Calculated properties

Crystal; Functional; Remark; Log10 of an upper bound on the high-pressure rate constant in s⁻¹ (200 °C); Log10 of an upper bound on the high-pressure rate constant in s⁻¹ (300 °C); Log10 of an upper bound on the high-pressure rate constant in s⁻¹ (400 °C)
the gas-phase reaction SiH3(OSiH3) → SiH3 + OSiH3; a collision-limit estimate on r²SCAN-D4//PBE0-D3(BJ); not checked against measurements; -36.9; -27.2; -20.4
gas-phase reaction [La(SiMe3)3]2 → 2 La(SiMe3)3; a collision-limit estimate on r²SCAN-D4//PBE0-D3(BJ); not checked against measurements; -12.9; -6.6; -2.2